compound & symmetry & system & theory & remark & result \\
\hline
YCu6O8 & Fm-3m & - & r²SCAN+D3(BJ) & - & density of states within about 0.4 eV of the Fermi level 0.432 states/eV per atom \\
Zr$_4$CuGa & P4/mcc & - & DFT (LDA) & doubtful: the average over energy may be far from the value at the Fermi level itself, and can even change the other way & density of states within about 0.4 eV of the Fermi level 1.244 states/eV per atom \\
K$_2$PbSeTe & P2$_1$/m & neutral lead vacancy (VPb), 40-atom supercell, referenced to the pure elements & optB86b-vdW & doubtful: it includes the strain energy of another functional's geometry & formation energy 2.52 eV \\
Co$_2$TeO$_3$Cl$_2$ & P2$_1$/m & two-dimensional crystal, thickness of 2 layers & HISS & - & theoretical band gap 4.14 eV \\